Simulation summary

crystal  system  functional  result
monoclinic Hf0.5Zr0.5O2, space group P21/c, doped with lead (3.12% of cation sites) and containing 1.56% compensating oxygen vacancies  stress-free, one quasi-random Zr16Hf15PbO63 cell  r2SCAN+rVV10  mean Born effective charge of Pb 3.34 e; mean Born effective charge of Hf 5.20 e; mean Born effective charge of Zr 5.26 e; mean Born effective charge of O -2.63 e
monoclinic ZrO2, space group P21/c, doped with lead (9.38% of cation sites) and containing 4.69% compensating oxygen vacancies  stress-free, one quasi-random Zr29Pb3O61 cell  r2SCAN+rVV10  mean Born effective charge of Pb 3.35 e; mean Born effective charge of Zr 5.32 e; mean Born effective charge of O -2.69 e